ordered Mg0.5Cd0.5In2O4 in #216 | PBEsol+D3(BJ) | excess enthalpy over a mechanical mixture of Fd-3m CdIn2O4 and Fd-3m MgIn2O4 9.454 meV atom⁻¹